DFT results

Within DFT (PBE), the (110) surface of rock-salt HfC (Fm-3m) (8.2 Å film) is found to have a surface energy γ of 3.58 J/m2. Experiment gives HfC (phase not stated) a mean surface energy of 1.825 J/m² (1773 K, multiphase equilibrium).

The (001) surface of Cu2GaAlO4 (Pnnm) (7.3 Å film) was studied in DFT (PBEsol), where its IP equals 4.76 eV.